First-principles data

compound & case & method & remark & Bader atomic charge q(Ir) in the electronic ground state [e] & Q$_{Bader}$ of Ir (final state, incl. core-hole charge) [e] \\
\hline
bare Ir(111) & surface Ir atom (bonded to 9 Ir, and to Ge of the adsorbate; level with the adsorbate-free surface's top heavy atom) beside intact adsorbed GeCl4, coverage 0.98 per nm² & r2SCAN on r2SCAN+rVV10 geometries & partly dissociated, with a bond stretched by over 18%; at best metastable, as a reacted form is lower & -0.18 & -0.33 \\